Computed values

According to r²SCAN, the (100) surface of Ba2Ga2SiO7 (space group P21) (ending in half a plane of Ba over O, from the bulk band edges) has an ionization potential of 2.87 eV.
According to HSE, the (001) surface of Al7N8Y (space group Cm, no. 8) (YAlN2 termination above Al2N2, from the bulk band edges) has an ionization potential of 3.85 eV.
At the HSE level, the (01-15) surface of delafossite AgFeO2 (space group R-3m, no. 166) (half a layer of Ag termination above O, from the bulk band edges) shows an ionization potential of 5.48 eV.
At the HSE level, the (001) surface of CrCuS4Sn (space group Imma, no. 74) (Cu termination above Cr2S4, from the bulk band edges) shows an ionization potential of 5.97 eV.
According to r²SCAN, the (010) surface of orthorhombic AgInS2 (AgInS2 termination above AgInS2, from the bulk band edges) has an ionization potential of 6.00 eV.
At the HSE level, the (1-11) surface of C12H12BIN8Pb (space group P-1, no. 2) (H (out of BC3NH3) termination above C (out of C2N2H), H (out of NH), CH, H (out of PbCH2), half a layer of N, PbCH (out of PbCH2), C, C, N (out of NH), CN2H (out of C2N2H), NH, C2H, BC3NH2 (out of BC3NH3) and CN2H2I, from the bulk band edges) shows an ionization potential of 5.31 eV.
According to r2SCAN+rVV10, the (10-11) surface of Cl9Cs3Tl2 (space group R-3c, no. 167) (Cl (out of CsCl3) termination above CsCl2 (out of CsCl3) and Tl, from the bulk band edges) has an ionization potential of 7.67 eV.
At the HSE level, the (001) surface of BClCuH4O4 (space group P4/n, no. 85) (Cl termination above 4 H, from the bulk band edges) shows an ionization potential of 8.10 eV.
At the r²SCAN level, the (100) surface of CuFSrTe (space group P4/nmm, no. 129) (CuFSrTe termination above CuFSrTe, from the bulk band edges) shows an ionization potential of 3.46 eV.
At the r²SCAN level, the (11-1) surface of Ba2O7V2 (space group C2/m, no. 12) (2 O termination above V, from the bulk band edges) shows an ionization potential of 7.09 eV.
At the HSE level, the (31-1) surface of Ba2Hf3O8 (space group C2/m, no. 12) (O termination above O and Hf, from the bulk band edges) shows an ionization potential of 6.88 eV.
According to HSE, the (100) surface of monoclinic CaGa2O4 (half a layer of Ca termination above O, from the bulk band edges) has an ionization potential of 7.02 eV.